Calculated properties

According to r2SCAN, an O atom (bonded to 1 In and 2 Ga; 3.74 Å from the defect) at interstitial H (charge +1; as a hydroxyl; nearest metals Ga at 2.4 Å, In at 2.6 Å, In at 2.6 Å, In at 2.9 Å and In at 3.2 Å) in amorphous In-Ga-O with In:Ga = 1:1 (remark: such values missed their lab check; a learned potential made the glass) has an oxygen-17 quadrupolar coupling C_Q of 3.40 MHz and a quadrupolar asymmetry parameter ηQ of 0.80.
According to r2SCAN+rVV10, MgCp2 adsorbed on bare Ru(0001) (intact molecule, surface coverage 0.99 nm^-2) (remark: this method missed its lab check; partly dissociated, with a bond stretched by over 18%) has an electronic adsorption energy ΔE_ads, exothermic negative of -2.83 eV.
At the r2SCAN level, a free-standing 0.85 nm diameter [010] nanowire of TiSi in Pnma (14 atoms per repeat, as Ti7Si7) (remark: magnetic here, unlike the bulk, perhaps spuriously) shows a mean change in bond length after relaxation, relative to the as-cut structure of 0.0 % and a greatest width of the nanowire between atomic centres of 7.6 Å.
According to HISS, oxygen vacancy near the a-HfO2/a-In2O3 interface (6.5 Å into the amorphous In2O3 from interface 1, total charge 0, reaction: the O vacancy + H2 → 2 H on its cations) (remark: one path at one site in one model; an end point may not be fully relaxed; more than one step, with one saddle converged; not checked against measurements) has a saddle-point energy relative to the neutral site and H2 at infinite separation of 1.19 eV.
According to transition-state theory with Eckart tunneling on ωB97M-V//ωB97X-D3(BJ), the gas-phase oxidative addition Ru(cod)(CO)2 + NH3 → RuH(NH2)(cod)(CO)2 (cod: 1,5-cyclooctadiene) (remark: this method missed its lab check on rates; may be far slower at low pressure) has a log10 of the fraction of collisions leading to reaction at 100 °C (high-pressure limit) of -15.1, a log10 of the fraction of collisions leading to reaction at 200 °C (high-pressure limit) of -13.0, a log10 of the fraction of collisions leading to reaction at 300 °C (high-pressure limit) of -11.6 and a log10 of the fraction of collisions leading to reaction at 400 °C (high-pressure limit) of -10.6.
According to PBEsol on r2SCAN+rVV10 geometries, a ferroelectric o-phase (Pca21) Hf0.5Zr0.5O2 (001) layer between two grounded Al (110) contacts (film thickness 8 cation planes, chemically ordered alloy, face-centered cubic aluminum strained in-plane to match the film, atomically sharp interfaces, single-domain state, P measured from cubic fluorite) (remark: the same calculation in HSE06 missed its lab check; the electrode is strained by up to 6.9%; an electrode reconstructed) has an electron barrier height for polarization directed away from the interface of 0.82 eV, an electron Schottky barrier height with polarization pointing toward the interface of 1.11 eV, a hole injection barrier at the electrode from which the polarization points away of 3.24 eV and a hole Schottky barrier height with polarization pointing toward the interface of 2.94 eV.
According to scalar-relativistic r2SCAN, a neutral Lu atom interacting with a neutral Ir atom in vacuum (energetically most favorable electronic state identified) has an E(next) − E(lowest) for the electron configurations found at R = 1.6 Å of 0.83 eV.
At the harmonic transition-state theory on rev-vdW-DF2 level, *SiCl2N(CH3)2 → *SiClN(CH3)2 + *Cl on C54-TiSi2(111) (Si-terminated) (remark: this method missed its lab check on barriers) shows a log10 kf(200 °C) in s⁻¹ of 5.9, a log10 kf(300 °C) in s⁻¹ of 7.0, a log10 kf(400 °C) in s⁻¹ of 7.8 and a log10 of the reverse reaction rate per site in s⁻¹ at unit coverages and 300 °C of 9.5.
According to HSE06, ZrO2:Cr (Pca2₁, 12.5% cation-site substitution, 3.12% of O sites vacant for charge balance) (0 GPa, Zr28Cr4O62 quasirandom supercell, single configuration) (remark: not checked against measurements) has a calculated electronic band gap (counting any defect levels) of 3.84 eV.
According to r2SCAN ΔSCF on r2SCAN+rVV10 geometries, a surface Al atom (bonded to 6 Ni and 4 Al, and to Cl of the adsorbate; level with the adsorbate-free surface's top heavy atom; one of 2 alike) beside reacted SiH3Cl (split into SiH3 (on Ni) and Cl (on Al and Ni)) on bare NiAl(110) (coverage 1.08 per nm²) (remark: its lab check passed, but had no case like this; other products may be lower) has an Al 2p3/2 binding energy shift relative to the substrate peak of 0.32 eV, an initial-state term of ΔEB(Al 2p3/2) relative to the substrate line of 0.54 eV and an Al 2p3/2 XPS shift due to final-state effects, measured from the substrate's own peak of -0.22 eV.
According to PBE0-D3(BJ)//ωB97X-D3(BJ), gaseous TeCl(NHMe) (name: chloro(methylamido)tellurium) (remark: not checked against measurements) has an IE_v of 8.35 eV, an adiabatic ionisation potential (AIP) of 8.01 eV, an EA_v of 0.23 eV, an adiabatic electron affinity Eea of 1.47 eV and an anion VDE of 2.88 eV.
At the harmonic transition-state theory on optB88-vdW//rev-vdW-DF2 level, the reaction CHCHCHCHC* → CCHCHCHC* + H* on Si-terminated hexagonal MoSi2(10-11) (remark: the same calculation in rev-vdW-DF2 missed its lab check on barriers) shows a log10 kf(200 °C) in s⁻¹ of -4.8, a log10 kf(300 °C) in s⁻¹ of -1.6, a log10 kf(400 °C) in s⁻¹ of 0.7 and a log10 of the reverse reaction rate per site in s⁻¹ at unit coverages and 300 °C of -0.8.